Simulation summary

monoclinic HfO2, Si_Hf–V_O center, charge 0, on the O site with 3 Hf at 2.04 to 2.14 Å, atom: O with 1 Si at 1.70 Å and 2 Hf at 2.11 to 2.20 Å, 1.7 Å from the defect by r²SCAN → Bader charge of O (ground state) -1.49 e, change in the Bader charge of O (from the perfect crystal) -0.20 e
α-cristobalite SiO2 (101) with silanol number αOH = 4.9 nm⁻² (single silanols), surface O atom (bonded to Si, and to Mo of the adsorbate; 0.2 Å above the adsorbate-free surface's top heavy atom) beside the adsorbed product of the step O-H* + Mo(NtBu)2(NMe2)2 → O-Mo(NtBu)(NHtBu)(NMe2)2*, adsorbate coverage of 0.61 per nm² by r2SCAN on r2SCAN+rVV10 geometries (remark: the product may have lower forms) → Bader charge of O (ground state) -1.47 e, Bader charge of O (with the core hole, counting its charge) -0.85 e
monoclinic ZrO2 (P21/c), C on O's site, charge -2, on the O site with 4 Zr at 2.15 to 2.27 Å, atom: O with 3 Zr at 2.01 to 2.19 Å, 2.6 Å from the defect by r²SCAN → Bader charge of O (ground state) -1.29 e, change in the Bader charge of O (from the perfect crystal) 0.01 e
hydroxylated hexagonal La2O3(0001), with 10.0 OH per nm², surface O atom (bonded to 4 La; 3.4 Å below the adsorbate-free surface's top heavy atom) beside the adsorbed product of the step O-H* + MoO2Cl2 → O-MoO2Cl* + HCl, coverage 0.83 per nm² by r2SCAN on r2SCAN+rVV10 geometries (remark: one of several forms of this termination; the surface is metastable, as it has a lower form; the product may have lower forms; a little less sure, as it converged slowly) → Bader charge of O (with the core hole, counting its charge) -0.85 e
α-Al2O3, W_i defect, charge 0, atom: O with 4 Al at 1.85 to 2.21 Å and 1 W at 2.20 Å, 2.2 Å from the defect by r²SCAN → Bader charge of O (ground state) -1.64 e, change in the Bader charge of O (from the perfect crystal) 0.03 e
clean Rh(111) surface, O atom (bonded to 3 Rh of the surface) of reacted H2O2 (split into O (on Rh) and H2O (on Rh)), adsorbate coverage of 1.01 per nm² by r2SCAN on r2SCAN+rVV10 geometries (remark: other products may be lower) → Bader charge of O (ground state) -0.76 e, Bader charge of O (with the core hole, counting its charge) -0.62 e, adsorbate's gain of Bader electrons with the core hole (which overstates the charge transfer) 0.87
Ir(111) surface with a 1/4 ML (2×2) oxygen overlayer in fcc hollow sites, O atom (in C5MoO5; bonded to C; O-C 1.15 Å; one of 2 alike) of reacted Mo(CO)6 (split into C5MoO5 (on Ir and O) and CO (on Ir)), adsorbate coverage of 0.98 per nm² by r2SCAN on r2SCAN+rVV10 geometries (remark: other products may be lower) → Bader charge of O (ground state) -1.11 e, Bader charge of O (with the core hole, counting its charge) -0.72 e, adsorbate's gain of Bader electrons with the core hole (which overstates the charge transfer) 0.89
diamond-cubic Ge, P_Ge–O_i center, at the measured lattice, charge +1, atom: O with 1 P at 1.57 Å and 1 Ge at 1.84 Å, part of the defect by r²SCAN → Bader charge of O (ground state) -1.46 e
beta-Ga2O3, Mg_Ga–V_O center, charge -1, on the O site with 3 Ga at 1.84 to 1.94 Å and the Ga site with 6 O at 1.94 to 2.07 Å, atom: O with 2 Ga at 1.81 to 1.91 Å and 1 Mg at 1.97 Å, 2.0 Å from the defect by r²SCAN (remark: the vacancy's electrons may be shared out unevenly) → Bader charge of O (ground state) -1.36 e, change in the Bader charge of O (from the perfect crystal) -0.06 e
β-Si3N4 (0001) facet functionalized with NH2 at 6.0/nm² and NH at 6.0/nm², O atom (in C6O6W; bonded to C; 5.8 Å above the adsorbate-free surface's top heavy atom) of reacted W(CO)6 (turned into C6H2NO6W (with NH2 from the slab, on Si)), adsorbate coverage of 0.67 per nm² by r2SCAN on r2SCAN+rVV10 geometries (remark: other products may be lower) → Bader charge of O (ground state) -1.16 e, Bader charge of O (with the core hole, counting its charge) -0.69 e, adsorbate's gain of Bader electrons with the core hole (which overstates the charge transfer) 0.14
bare Ru(0001), O atom (bonded to C, and to Ru of the surface) of intact adsorbed tBuCOOH, coverage 0.99 per nm² by r2SCAN on r2SCAN+rVV10 geometries → Bader charge of O (ground state) -1.20 e, Bader charge of O (with the core hole, counting its charge) -0.74 e, adsorbate's gain of Bader electrons with the core hole (which overstates the charge transfer) 0.54
bare NiAl(110) surface, O atom (in CO; bonded to C) of reacted Ni(CO)4 (split into C3NiO3 (on Al and Ni) and CO (on Ni)), adsorbate coverage of 1.08 per nm² by r2SCAN on r2SCAN+rVV10 geometries (remark: other products may be lower) → Bader charge of O (ground state) -1.13 e, Bader charge of O (with the core hole, counting its charge) -0.71 e, adsorbate's gain of Bader electrons with the core hole (which overstates the charge transfer) 1.03
zincite (ZnO), Cu_Zn–H_i center, charge 0, atom: O with 3 Zn at 1.94 Å and 1 Cu at 2.28 Å, 2.3 Å from the defect by r²SCAN → Bader charge of O (ground state) -1.26 e, change in the Bader charge of O (from the perfect crystal) 0.01 e
an extra O atom in amorphous Ta4N, in one cell, at the most stable site, with nearby atoms Ta 2.10, Ta 2.11, Ta 2.15, Ta 2.25, Ta 2.60 Å away by r²SCAN (remark: a learned potential made the glass) → Bader charge of O -1.33 e, rough partial volume of O 3.2 Å³, largest displacement of a host atom (one of Ta) 0.22 Å
rutile (TiO2), V_O defect, charge state +2 by r²SCAN → Bader charge of O (mean over 3 atoms 4.0 Å from the defect's centre) -1.12 e
amorphous InGaZnO4 surface with OH at an areal density of 6.9 nm⁻², O atom (in C5HF6O2; bonded to C, and to Ga of the surface; one of 2 alike) of reacted hexafluoroacetylacetone (enol) (split into C5HF6O2 (on Ga) and H (on O)), adsorbate coverage of 0.86 per nm² by r2SCAN on r2SCAN+rVV10 geometries (remark: one small patch, and a learned potential made the glass; the surface is metastable, as it has a lower form; other products may be lower) → Bader charge of O (ground state) -1.20 e, Bader charge of O (with the core hole, counting its charge) -0.73 e, adsorbate's gain of Bader electrons with the core hole (which overstates the charge transfer) 0.15, range of the initial-state O 1s shifts over the like atoms (highest less lowest) 0.22 eV